{"formula": "Nb8Cd", "sg": "I4/mmm", "xc": "SevenNet-0 (machine-learned potential)", "remark": "without LO-TO splitting", "top zone-centre optical mode [cm-1]": 169}
{"formula": "Ti₂WAl₂", "sg": "C2/m, No. 12", "xc": "HSE06", "remark": "without LO-TO splitting", "top zone-centre optical mode [cm-1]": 340}
{"formula": "Ru₂NiSn", "sg": "P4/mmm, No. 123", "xc": "r2SCAN", "remark": "without LO-TO splitting", "top zone-centre optical mode [cm-1]": 272}
{"formula": "InGa6N7", "sg": "R3m", "xc": "PET-OMAD-S+D3(BJ) (machine-learned potential)", "remark": "without LO-TO splitting", "top zone-centre optical mode [cm-1]": 727}
{"formula": "WAu₅", "sg": "Cmmm, No. 65", "xc": "EAM (force field)", "remark": "doubtful: it relaxed to a cell whose proportions differ from the given one's by over 8%; without LO-TO splitting", "top zone-centre optical mode [cm-1]": 127}
{"formula": "AlB2-type MgB2", "sg": "P6/mmm", "xc": "MACE-MPA-0 (machine-learned potential)", "remark": "without LO-TO splitting", "top zone-centre optical mode [cm-1]": 584}
{"formula": "Co4PdPt", "sg": "Cm", "xc": "EAM (force field)", "remark": "without LO-TO splitting", "top zone-centre optical mode [cm-1]": 279}
{"formula": "C₃₀H₃₂N₂O₂", "sg": "P1̄, No. 2", "case": "external pressure of 3 GPa", "xc": "HSE06+D3(BJ)", "remark": "doubtful: the cell isn't fully relaxed; without LO-TO splitting", "top zone-centre optical mode [cm-1]": 3245}
{"formula": "EuAuZn2Ge", "sg": "I4mm", "xc": "r2SCAN", "remark": "without LO-TO splitting", "top zone-centre optical mode [cm-1]": 204}
{"formula": "Fe₃Ni₄Si", "sg": "I4/mmm, No. 139", "xc": "PBEsol", "remark": "without LO-TO splitting", "top zone-centre optical mode [cm-1]": 335}
{"formula": "SnHg₃S₄", "sg": "P4̄3m, No. 215", "xc": "BLYP", "remark": "without LO-TO splitting", "top zone-centre optical mode [cm-1]": 221}
{"formula": "LuAlCl₆", "sg": "C2, No. 5", "xc": "PET-OMAD-S+D3(BJ) (machine-learned potential)", "remark": "without LO-TO splitting", "top zone-centre optical mode [cm-1]": 368}
{"formula": "AlTi₄W₅", "sg": "P4/mmm, No. 123", "xc": "HSE06", "remark": "without LO-TO splitting", "top zone-centre optical mode [cm-1]": 357}
{"formula": "Mg3ZnO4", "sg": "Pmmm", "case": "+1% biaxial strain in the (100) plane", "xc": "PBEsol", "remark": "without LO-TO splitting", "top zone-centre optical mode [cm-1]": 559}
{"formula": "Sc3Ag3VTe8", "sg": "R-3m", "xc": "PET-OMat-S (machine-learned potential)", "remark": "without LO-TO splitting", "top zone-centre optical mode [cm-1]": 211}
{"formula": "SrMnWO6", "sg": "P312", "xc": "SevenNet-l3i5 (machine-learned potential)", "remark": "without LO-TO splitting", "top zone-centre optical mode [cm-1]": 738}
{"formula": "ScCo₂Ga₂", "sg": "I4/mmm, No. 139", "xc": "PET-OMat-S (machine-learned potential)", "remark": "without LO-TO splitting", "top zone-centre optical mode [cm-1]": 297}
{"formula": "W₂MoGe₂Si₄", "sg": "Fmm2, No. 42", "xc": "PET-OMat-S (machine-learned potential)", "remark": "without LO-TO splitting", "top zone-centre optical mode [cm-1]": 398}
{"formula": "MgNi₅Sn", "sg": "P4/mmm, No. 123", "xc": "PET-OMat-S (machine-learned potential)", "remark": "without LO-TO splitting", "top zone-centre optical mode [cm-1]": 354}
{"formula": "Cd₃Zn₅S₆Se₂", "sg": "P3m1, No. 156", "xc": "Stillinger-Weber (force field)", "remark": "without LO-TO splitting", "top zone-centre optical mode [cm-1]": 451}
{"formula": "Y₃FeIn", "sg": "Pm3̄m, No. 221", "xc": "PET-OMat-S (machine-learned potential)", "remark": "without LO-TO splitting", "top zone-centre optical mode [cm-1]": 167}
{"formula": "Rh₂CoSi", "sg": "I4/mmm, No. 139", "xc": "LDA", "remark": "without LO-TO splitting", "top zone-centre optical mode [cm-1]": 304}
{"formula": "Cd₄Hg₆TeS₃Se₆", "sg": "Pm, No. 6", "xc": "Stillinger-Weber (force field)", "remark": "without LO-TO splitting", "top zone-centre optical mode [cm-1]": 352}
{"formula": "ZrTiCoIn", "sg": "P4mm, No. 99", "xc": "PET-OMat-S (machine-learned potential)", "remark": "without LO-TO splitting", "top zone-centre optical mode [cm-1]": 226}